{"compound": "vanadium chromium boride (VCr2B4)", "space_group": "Immm", "method": "DFT-r2SCAN", "computed band gap [eV]": 0.00}
{"compound": "K3Cu3Se2S", "space_group": "Cmcm", "method": "DFT-HSE06", "computed band gap [eV]": 1.53}
{"compound": "InAsO4 (indium arsenate)", "space_group": "Cmcm", "method": "r²SCAN+rVV10", "computed band gap [eV]": 2.34}
{"compound": "La2TbAl6 intermetallic", "space_group": "C2/m", "method": "DFT-r2SCAN", "remark": "4f levels left out", "computed band gap [eV]": 0.00}
{"compound": "cesium gallium fluoride (CsGaF4)", "space_group": "Pmmn", "method": "DFT-r2SCAN", "computed band gap [eV]": 6.52}
{"compound": "titanium tin fluoride (TiSnF6)", "space_group": "R-3", "method": "DFT-HSE06", "computed band gap [eV]": 3.80}
{"compound": "lithium lead fluoride (LiPbF3)", "space_group": "Pm-3m", "method": "DFT-HSE06", "computed band gap [eV]": 5.27}
{"compound": "scheelite-type cesium pertechnetate", "space_group": "I4_1/a", "system": "start: r²SCAN", "method": "GW (G₀W₀@r²SCAN)", "computed band gap [eV]": 6.81}
{"compound": "ilmenite-type TlSbO3", "space_group": "R-3", "method": "DFT-HSE06", "computed band gap [eV]": 3.26}
{"compound": "LiSrBi intermetallic", "space_group": "Pnma", "method": "DFT-HSE06", "computed band gap [eV]": 1.04}
{"compound": "Rb2O (rubidium oxide)", "space_group": "P-3m1", "method": "rev-vdW-DF2", "computed band gap [eV]": 0.40}
{"compound": "Li4SnS4 (lithium orthothiostannate)", "space_group": "I-42m", "method": "DFT-HSE06", "computed band gap [eV]": 3.81, "expt.": "Li4SnS4 (orthorhombic, Pnma): band gap = 3.54 eV"}
{"compound": "SrZrSb", "space_group": "I4/mmm", "method": "DFT-PBE", "computed band gap [eV]": 0.00}
{"compound": "defect stannite mercury thiogallate", "method": "HSE06+D3", "computed band gap [eV]": 2.56, "expt.": "HgGa2S4 (I-4): band gap = 2.84 eV (single crystal, photoelectric measurements)"}
{"compound": "LiGeBr3", "space_group": "R-3", "method": "DD-RSH-CAM with spin-orbit coupling", "computed band gap [eV]": 4.57}
{"compound": "ThNi2Sn2", "space_group": "P4/nmm", "method": "DFT-r2SCAN", "computed band gap [eV]": 0.00}